[r²SCAN+rVV10] ordered K0.5Li0.5YGeS3 (P2_1/m): shear modulus = 19 GPa, Young's modulus = 46 GPa
[r²SCAN+U+rVV10] α-V2O5 (Pmmn): shear modulus = 40 GPa, Young's modulus = 102 GPa
[r2SCAN meta-GGA] TaPt (Pmma): shear modulus = 113 GPa, Young's modulus = 297 GPa
[r2SCAN meta-GGA] Be2Co3Si (P-3m1): shear modulus = 162 GPa, Young's modulus = 396 GPa
[r²SCAN+rVV10] ReN2H (P3m1): shear modulus = 63 GPa, Young's modulus = 169 GPa
[r2SCAN meta-GGA] AlIrW (F-43m): shear modulus = 97 GPa, Young's modulus = 255 GPa
[r2SCAN meta-GGA] Hf3Sb2N2 (R-3m): shear modulus = 26 GPa, Young's modulus = 67 GPa
[r2SCAN meta-GGA] alpha-Fe2O3 (R-3c): shear modulus = 87 GPa, Young's modulus = 230 GPa; vs expt.: shear modulus = 93 GPa (trigonal, polycrystal, 293 K, isotropic average from single-crystal data), Young's modulus = 200 GPa (hematite, approximate)
[r2SCAN meta-GGA] ZnSrSe2 (Pnma): shear modulus = 26 GPa, Young's modulus = 65 GPa
[r2SCAN meta-GGA] MoNb2CN2 (Amm2): shear modulus = 231 GPa, Young's modulus = 565 GPa
[r²SCAN+rVV10] MgInSbTe (Pca21): shear modulus = 16 GPa, Young's modulus = 43 GPa
[r2SCAN meta-GGA] Ba16Ru3O20 (Immm): shear modulus = 41 GPa, Young's modulus = 106 GPa